bare Ru(0001), surface Ru atom (bonded to 9 Ru, and to Cl of the adsorbate; level with the adsorbate-free surface's top heavy atom; one of 4 alike) beside reacted SiCl4 (split into Cl3Si (on Ru) and Cl (on Ru)), coverage 0.99 per nm² by PBEsol ΔSCF on r2SCAN+rVV10 geometries (remark: its lab check passed, but had no case like this; other products may be lower) => Ru 3d5/2 binding energy (referenced to the Fermi level, calibrated to one measured line) 279.78 eV, XPS chemical shift of Ru 3d5/2 from the substrate component -0.21 eV
Ir(211) with adsorbed SiF₂ by detailed balance with unit sticking on rev-vdW-DF2 (remark: this method missed its lab check on binding energies) => log10(kd/s⁻¹) for desorption at 200 °C -18.0, log10(kd/s⁻¹) for desorption at 300 °C -12.0, log10(kd/s⁻¹) for desorption at 400 °C -7.7
dissociative ionization of gaseous LiF by electron impact to form Li⁺ + F + 2 e⁻ by B2GP-PLYP-D3(BJ)//ωB97X-D3(BJ) (remark: not checked against measurements) => thermochemical threshold Eth(0 K) 11.28 eV
indium monoantimonide (InSb) (No. 216), CTB on (111), a rotation twin, under 2% compressive biaxial strain in the plane, repeated every 34 Å by HSE06 on r2SCAN geometries (remark: not checked against measurements; a shift away from the gap comes only from the repetition) => calculated BGN -0.002 eV, ΔE_VBM (E_VBM minus that of the perfect crystal) 0.007 eV, conduction band offset relative to the perfect crystal (positive upward) 0.008 eV